- I-copper tungsten sulfide: r2SCAN+rVV10 root mean square atomic displacement (Cu, ∥ c, 298 K) 0.153 angstrom, 298 K rms displacement ⟨u_⊥c²⟩^(1/2) of copper atoms 0.108 angstrom, root mean square atomic displacement (W, ∥ c, 298 K) 0.110 angstrom, 298 K rms displacement ⟨u_⊥c²⟩^(1/2) of tungsten atoms 0.077 angstrom, root mean square atomic displacement (S, ∥ c, 298 K) 0.129 angstrom, 298 K rms displacement ⟨u_⊥c²⟩^(1/2) of sulfur atoms 0.107 angstrom
- Ba2ZnSi2S7 (space group #15): r2SCAN+rVV10 √⟨u_a²⟩ of Si at 298 K 0.097 angstrom, r.m.s. amplitude of vibration of silicon parallel to the b axis at 298 K 0.095 angstrom, root mean square atomic displacement (Si, ∥ c, 298 K) 0.092 angstrom, √⟨u_a²⟩ of S at 298 K 0.115 angstrom, r.m.s. amplitude of vibration of sulfur parallel to the b axis at 298 K 0.105 angstrom, root mean square atomic displacement (S, ∥ c, 298 K) 0.110 angstrom
- triphylite (LFP): r2SCAN+U √⟨u_a²⟩ of P at 298 K 0.068 angstrom, r.m.s. amplitude of vibration of phosphorus parallel to the b axis at 298 K 0.069 angstrom, root mean square atomic displacement (P, ∥ c, 298 K) 0.064 angstrom, √⟨u_a²⟩ of O at 298 K 0.090 angstrom, r.m.s. amplitude of vibration of oxygen parallel to the b axis at 298 K 0.089 angstrom, root mean square atomic displacement (O, ∥ c, 298 K) 0.081 angstrom
- Ca5SnS6 (space group C2/m): r2SCAN √⟨u_a²⟩ of S at 298 K 0.093 angstrom, r.m.s. amplitude of vibration of sulfur parallel to the b axis at 298 K 0.094 angstrom, root mean square atomic displacement (S, ∥ c, 298 K) 0.094 angstrom
- YNb3S6 (space group P63/mcm): r2SCAN root mean square atomic displacement (Y, ∥ c, 298 K) 0.063 angstrom, 298 K rms displacement ⟨u_⊥c²⟩^(1/2) of yttrium atoms 0.088 angstrom, root mean square atomic displacement (Nb, ∥ c, 298 K) 0.063 angstrom, 298 K rms displacement ⟨u_⊥c²⟩^(1/2) of niobium atoms 0.059 angstrom, root mean square atomic displacement (S, ∥ c, 298 K) 0.073 angstrom, 298 K rms displacement ⟨u_⊥c²⟩^(1/2) of sulfur atoms 0.072 angstrom
- U2RuC2 (space group I4/mmm): r2SCAN root mean square atomic displacement (U, ∥ c, 298 K) 0.060 angstrom, 298 K rms displacement ⟨u_⊥c²⟩^(1/2) of uranium atoms 0.065 angstrom, root mean square atomic displacement (Ru, ∥ c, 298 K) 0.065 angstrom, 298 K rms displacement ⟨u_⊥c²⟩^(1/2) of ruthenium atoms 0.088 angstrom, root mean square atomic displacement (C, ∥ c, 298 K) 0.074 angstrom, 298 K rms displacement ⟨u_⊥c²⟩^(1/2) of carbon atoms 0.088 angstrom
- Y2SiCl2 (space group #164): r2SCAN+rVV10 root mean square atomic displacement (Y, ∥ c, 298 K) 0.094 angstrom, 298 K rms displacement ⟨u_⊥c²⟩^(1/2) of yttrium atoms 0.081 angstrom, root mean square atomic displacement (Si, ∥ c, 298 K) 0.087 angstrom, 298 K rms displacement ⟨u_⊥c²⟩^(1/2) of silicon atoms 0.082 angstrom, root mean square atomic displacement (Cl, ∥ c, 298 K) 0.101 angstrom, 298 K rms displacement ⟨u_⊥c²⟩^(1/2) of chlorine atoms 0.110 angstrom
- RuNbO4 (space group #109): r2SCAN root mean square atomic displacement (Ru, ∥ c, 298 K) 0.053 angstrom, 298 K rms displacement ⟨u_⊥c²⟩^(1/2) of ruthenium atoms 0.053 angstrom, root mean square atomic displacement (Nb, ∥ c, 298 K) 0.060 angstrom, 298 K rms displacement ⟨u_⊥c²⟩^(1/2) of niobium atoms 0.067 angstrom, root mean square atomic displacement (O, ∥ c, 298 K) 0.066 angstrom, 298 K rms displacement ⟨u_⊥c²⟩^(1/2) of oxygen atoms 0.076 angstrom
- LuY3O6 (space group C2): r2SCAN √⟨u_a²⟩ of O at 298 K 0.074 angstrom, r.m.s. amplitude of vibration of oxygen parallel to the b axis at 298 K 0.074 angstrom, root mean square atomic displacement (O, ∥ c, 298 K) 0.074 angstrom
- CsSCN (space group Pnma): r2SCAN+rVV10 √⟨u_a²⟩ of Cs at 298 K 0.202 angstrom, r.m.s. amplitude of vibration of cesium parallel to the b axis at 298 K 0.168 angstrom, root mean square atomic displacement (Cs, ∥ c, 298 K) 0.186 angstrom, √⟨u_a²⟩ of C at 298 K 0.188 angstrom, r.m.s. amplitude of vibration of carbon parallel to the b axis at 298 K 0.162 angstrom, root mean square atomic displacement (C, ∥ c, 298 K) 0.174 angstrom
- Cs7Cd3Br13 (space group #140): r2SCAN+rVV10 root mean square atomic displacement (Cs, ∥ c, 298 K) 0.175 angstrom, 298 K rms displacement ⟨u_⊥c²⟩^(1/2) of cesium atoms 0.208 angstrom, root mean square atomic displacement (Cd, ∥ c, 298 K) 0.143 angstrom, 298 K rms displacement ⟨u_⊥c²⟩^(1/2) of cadmium atoms 0.174 angstrom, root mean square atomic displacement (Br, ∥ c, 298 K) 0.186 angstrom, 298 K rms displacement ⟨u_⊥c²⟩^(1/2) of bromine atoms 0.205 angstrom
- MgGa2SnN4 (space group #121): r2SCAN root mean square atomic displacement (Mg, ∥ c, 298 K) 0.072 angstrom, 298 K rms displacement ⟨u_⊥c²⟩^(1/2) of magnesium atoms 0.069 angstrom, root mean square atomic displacement (Ga, ∥ c, 298 K) 0.063 angstrom, 298 K rms displacement ⟨u_⊥c²⟩^(1/2) of gallium atoms 0.063 angstrom, root mean square atomic displacement (Sn, ∥ c, 298 K) 0.059 angstrom, 298 K rms displacement ⟨u_⊥c²⟩^(1/2) of tin atoms 0.061 angstrom
- W2CoB2 (space group #71): r2SCAN √⟨u_a²⟩ of W at 298 K 0.044 angstrom, r.m.s. amplitude of vibration of tungsten parallel to the b axis at 298 K 0.044 angstrom, root mean square atomic displacement (W, ∥ c, 298 K) 0.042 angstrom, √⟨u_a²⟩ of Co at 298 K 0.056 angstrom, r.m.s. amplitude of vibration of cobalt parallel to the b axis at 298 K 0.047 angstrom, root mean square atomic displacement (Co, ∥ c, 298 K) 0.050 angstrom
- Nb2S9 (space group P-1): r2SCAN+rVV10 √⟨u_a²⟩ of Nb at 298 K 0.106 angstrom, r.m.s. amplitude of vibration of niobium parallel to the b axis at 298 K 0.105 angstrom, root mean square atomic displacement (Nb, ∥ c, 298 K) 0.110 angstrom, √⟨u_a²⟩ of S at 298 K 0.133 angstrom, r.m.s. amplitude of vibration of sulfur parallel to the b axis at 298 K 0.133 angstrom, root mean square atomic displacement (S, ∥ c, 298 K) 0.134 angstrom
- ZnPdTeO6 (space group #163): r2SCAN root mean square atomic displacement (Zn, ∥ c, 298 K) 0.086 angstrom, 298 K rms displacement ⟨u_⊥c²⟩^(1/2) of zinc atoms 0.084 angstrom, root mean square atomic displacement (Pd, ∥ c, 298 K) 0.063 angstrom, 298 K rms displacement ⟨u_⊥c²⟩^(1/2) of palladium atoms 0.052 angstrom, root mean square atomic displacement (Te, ∥ c, 298 K) 0.064 angstrom, 298 K rms displacement ⟨u_⊥c²⟩^(1/2) of tellurium atoms 0.053 angstrom
- Li5Pt2H9 (space group #140): r2SCAN root mean square atomic displacement (Li, ∥ c, 298 K) 0.136 angstrom, 298 K rms displacement ⟨u_⊥c²⟩^(1/2) of lithium atoms 0.189 angstrom, root mean square atomic displacement (Pt, ∥ c, 298 K) 0.086 angstrom, 298 K rms displacement ⟨u_⊥c²⟩^(1/2) of platinum atoms 0.104 angstrom, root mean square atomic displacement (H, ∥ c, 298 K) 0.176 angstrom, 298 K rms displacement ⟨u_⊥c²⟩^(1/2) of hydrogen atoms 0.193 angstrom
- Sc4SeS2 (space group R-3m): r2SCAN root mean square atomic displacement (Sc, ∥ c, 298 K) 0.083 angstrom, 298 K rms displacement ⟨u_⊥c²⟩^(1/2) of scandium atoms 0.089 angstrom, root mean square atomic displacement (Se, ∥ c, 298 K) 0.076 angstrom, 298 K rms displacement ⟨u_⊥c²⟩^(1/2) of selenium atoms 0.078 angstrom, root mean square atomic displacement (S, ∥ c, 298 K) 0.085 angstrom, 298 K rms displacement ⟨u_⊥c²⟩^(1/2) of sulfur atoms 0.078 angstrom
- BaAgB9O15 (space group #161): r2SCAN root mean square atomic displacement (O, ∥ c, 298 K) 0.112 angstrom, 298 K rms displacement ⟨u_⊥c²⟩^(1/2) of oxygen atoms 0.123 angstrom
- Al2Se2S (space group #109): r2SCAN+rVV10 root mean square atomic displacement (Al, ∥ c, 298 K) 0.116 angstrom, 298 K rms displacement ⟨u_⊥c²⟩^(1/2) of aluminum atoms 0.116 angstrom, root mean square atomic displacement (Se, ∥ c, 298 K) 0.114 angstrom, 298 K rms displacement ⟨u_⊥c²⟩^(1/2) of selenium atoms 0.115 angstrom, root mean square atomic displacement (S, ∥ c, 298 K) 0.128 angstrom, 298 K rms displacement ⟨u_⊥c²⟩^(1/2) of sulfur atoms 0.180 angstrom
- Fe5B2P (space group #140): r2SCAN root mean square atomic displacement (Fe, ∥ c, 298 K) 0.063 angstrom, 298 K rms displacement ⟨u_⊥c²⟩^(1/2) of iron atoms 0.063 angstrom, root mean square atomic displacement (B, ∥ c, 298 K) 0.071 angstrom, 298 K rms displacement ⟨u_⊥c²⟩^(1/2) of boron atoms 0.065 angstrom, root mean square atomic displacement (P, ∥ c, 298 K) 0.062 angstrom, 298 K rms displacement ⟨u_⊥c²⟩^(1/2) of phosphorus atoms 0.063 angstrom
- CoTeO4 (space group #14): r2SCAN+U √⟨u_a²⟩ of O at 298 K 0.075 angstrom, r.m.s. amplitude of vibration of oxygen parallel to the b axis at 298 K 0.080 angstrom, root mean square atomic displacement (O, ∥ c, 298 K) 0.076 angstrom
- BaCo(PO4)2 (space group #148): r2SCAN+U root mean square atomic displacement (O, ∥ c, 298 K) 0.098 angstrom, 298 K rms displacement ⟨u_⊥c²⟩^(1/2) of oxygen atoms 0.081 angstrom
- LuNiAl2 (space group #63): r2SCAN √⟨u_a²⟩ of Lu at 298 K 0.079 angstrom, r.m.s. amplitude of vibration of lutetium parallel to the b axis at 298 K 0.070 angstrom, root mean square atomic displacement (Lu, ∥ c, 298 K) 0.076 angstrom, √⟨u_a²⟩ of Ni at 298 K 0.067 angstrom, r.m.s. amplitude of vibration of nickel parallel to the b axis at 298 K 0.076 angstrom, root mean square atomic displacement (Ni, ∥ c, 298 K) 0.072 angstrom
- CoMnO3 (space group R-3): r2SCAN+U root mean square atomic displacement (Co, ∥ c, 298 K) 0.072 angstrom, 298 K rms displacement ⟨u_⊥c²⟩^(1/2) of cobalt atoms 0.063 angstrom, root mean square atomic displacement (Mn, ∥ c, 298 K) 0.058 angstrom, 298 K rms displacement ⟨u_⊥c²⟩^(1/2) of manganese atoms 0.052 angstrom, root mean square atomic displacement (O, ∥ c, 298 K) 0.071 angstrom, 298 K rms displacement ⟨u_⊥c²⟩^(1/2) of oxygen atoms 0.066 angstrom
- Ba3SrIrO6 (space group #167): r2SCAN root mean square atomic displacement (Ba, ∥ c, 298 K) 0.084 angstrom, 298 K rms displacement ⟨u_⊥c²⟩^(1/2) of barium atoms 0.084 angstrom, root mean square atomic displacement (Sr, ∥ c, 298 K) 0.068 angstrom, 298 K rms displacement ⟨u_⊥c²⟩^(1/2) of strontium atoms 0.084 angstrom, root mean square atomic displacement (Ir, ∥ c, 298 K) 0.058 angstrom, 298 K rms displacement ⟨u_⊥c²⟩^(1/2) of iridium atoms 0.063 angstrom
- SrAg2RuF8 (space group #10): r2SCAN √⟨u_a²⟩ of Ag at 298 K 0.172 angstrom, r.m.s. amplitude of vibration of silver parallel to the b axis at 298 K 0.116 angstrom, root mean square atomic displacement (Ag, ∥ c, 298 K) 0.119 angstrom, √⟨u_a²⟩ of Sr at 298 K 0.117 angstrom, r.m.s. amplitude of vibration of strontium parallel to the b axis at 298 K 0.096 angstrom, root mean square atomic displacement (Sr, ∥ c, 298 K) 0.121 angstrom
- Sr2Zn2Sb2O (space group #194): r2SCAN root mean square atomic displacement (Sr, ∥ c, 298 K) 0.108 angstrom, 298 K rms displacement ⟨u_⊥c²⟩^(1/2) of strontium atoms 0.105 angstrom, root mean square atomic displacement (Zn, ∥ c, 298 K) 0.097 angstrom, 298 K rms displacement ⟨u_⊥c²⟩^(1/2) of zinc atoms 0.104 angstrom, root mean square atomic displacement (Sb, ∥ c, 298 K) 0.100 angstrom, 298 K rms displacement ⟨u_⊥c²⟩^(1/2) of antimony atoms 0.091 angstrom
- Zn2SnSiN4 (space group #82): r2SCAN root mean square atomic displacement (N, ∥ c, 298 K) 0.065 angstrom, 298 K rms displacement ⟨u_⊥c²⟩^(1/2) of nitrogen atoms 0.065 angstrom
- CrI3 (space group C2/m): r2SCAN+U+rVV10 √⟨u_a²⟩ of Cr at 298 K 0.107 angstrom, r.m.s. amplitude of vibration of chromium parallel to the b axis at 298 K 0.106 angstrom, root mean square atomic displacement (Cr, ∥ c, 298 K) 0.122 angstrom, √⟨u_a²⟩ of I at 298 K 0.128 angstrom, r.m.s. amplitude of vibration of iodine parallel to the b axis at 298 K 0.128 angstrom, root mean square atomic displacement (I, ∥ c, 298 K) 0.136 angstrom
- AuScSnS3 (space group Cmcm): r2SCAN √⟨u_a²⟩ of Au at 298 K 0.136 angstrom, r.m.s. amplitude of vibration of gold parallel to the b axis at 298 K 0.122 angstrom, root mean square atomic displacement (Au, ∥ c, 298 K) 0.093 angstrom, √⟨u_a²⟩ of Sc at 298 K 0.104 angstrom, r.m.s. amplitude of vibration of scandium parallel to the b axis at 298 K 0.137 angstrom, root mean square atomic displacement (Sc, ∥ c, 298 K) 0.106 angstrom
- AgCuHgSnTe4 (space group #82): r2SCAN+rVV10 root mean square atomic displacement (Ag, ∥ c, 298 K) 0.195 angstrom, 298 K rms displacement ⟨u_⊥c²⟩^(1/2) of silver atoms 0.167 angstrom, root mean square atomic displacement (Cu, ∥ c, 298 K) 0.153 angstrom, 298 K rms displacement ⟨u_⊥c²⟩^(1/2) of copper atoms 0.150 angstrom, root mean square atomic displacement (Hg, ∥ c, 298 K) 0.172 angstrom, 298 K rms displacement ⟨u_⊥c²⟩^(1/2) of mercury atoms 0.173 angstrom
- CaNi2O4 (space group #13): r2SCAN+U √⟨u_a²⟩ of Ca at 298 K 0.088 angstrom, r.m.s. amplitude of vibration of calcium parallel to the b axis at 298 K 0.084 angstrom, root mean square atomic displacement (Ca, ∥ c, 298 K) 0.075 angstrom, √⟨u_a²⟩ of Ni at 298 K 0.061 angstrom, r.m.s. amplitude of vibration of nickel parallel to the b axis at 298 K 0.055 angstrom, root mean square atomic displacement (Ni, ∥ c, 298 K) 0.067 angstrom